ordered Hf2.5Zr0.5C [C2] (constrained to the Hf5ZrO2 lattice) was studied in r²SCAN, where its mean nearest-neighbour distance equals 2.236 Å and its avg. NN distance at the C site (6 neighbors) equals 2.241 Å.
CeZnPO [R-3m] (+0.75% biaxial strain in the (10-10) plane) was studied in HSE, where its magnetic moment per atom equals 0.25 μ_B/atom.